First-principles data

Cs3BO3 (space group P63/m) | HSE06 hybrid DFT | computed band gap 1.97 eV
ZrNb2C2 (space group Immm) | HISS+SOC | computed band gap 0.00 eV
Sc2GaN3 (space group P-3m1), +0.5% biaxial strain in the (0001) plane | PBE0-1/3 | computed band gap 3.21 eV
LaRh2NiB (space group P4/mmm) | PBEsol+DMFT | computed band gap 0.00 eV
Nb4CuAg (space group P4mm) | HSEsol | computed band gap 0.00 eV
Rb2PtC2 (space group P-3m1) | HSE06 hybrid DFT | computed band gap 1.84 eV
Ba4BiP3O10 (space group P1) | HISS | computed band gap 4.02 eV
MgCd2Zn2S5 (space group Imm2), +0.5% biaxial strain in the (001) plane | DFT-LDA | computed band gap 1.44 eV
NbTaC2 (space group R-3m) | HSE06 hybrid DFT | computed band gap 0.00 eV
RbCa2TaO5 (space group Immm) | r2SCAN+D3(BJ)-ATM | computed band gap 3.72 eV
radium telluride (RaTe) (space group Fm-3m) | HSE06 hybrid DFT | computed band gap 2.60 eV
ScRh2Ag (space group P4/mmm) | DFT (PBEsol) | computed band gap 0.00 eV
stannite Cu2CdSnTe4, -1.6% uniaxial strain along [001] | revPBE0 | computed band gap 1.36 eV
TiGe3C4 (space group P3m1) | DFT (PBEsol) | computed band gap 0.79 eV
yttrium vanadate (YVO4) (space group I4_1/amd), +0.5% uniaxial strain along [001] | r2SCAN meta-GGA | computed band gap 3.28 eV; vs expt.: unstrained YVO4 (I41/amd): optical gap = 4.0 eV (approximate absorption edge)
Cu2SiS3 (space group Cmc2_1) | HISS | computed band gap 2.77 eV; vs expt.: Cu2SiS3 (phase not stated): band gap = 2.56 eV